Crystal; Space group; Case; Functional; Lattice strain perpendicular to the (0001) planes [%]
1T-HfS₂; -; biaxially strained by +2.4% in the (0001) plane; PBE+D3(BJ); -0.982
trigonal ZnCd₅Te₆; P31m; biaxially strained by +1% in the (0001) plane; r2SCAN; -0.688
4H-SiC; -; biaxially strained by +1.2% in the (0001) plane; PBE; -0.223
hexagonal Sc₂SeTe₂; P6̄m2; biaxially strained by -2% in the (0001) plane; PBE; 0.385
trigonal ordered AlAs₀.₅Sb₀.₅; P3m1; biaxially strained by -2% in the (0001) plane; PBEsol; 1.015
trigonal Pt₂Al₃; P3̄m1; biaxially strained by -1.6% in the (0001) plane; PBEsol; 1.331
trigonal TiNb₃C₂N₂; P3m1; biaxially strained by -0.5% in the (0001) plane; r2SCAN; 0.150
trigonal ordered Ta₀.₂₅Nb₀.₇₅SSe; P3m1; biaxially strained by +3.6% in the (0001) plane; PBE+D3(BJ); -1.921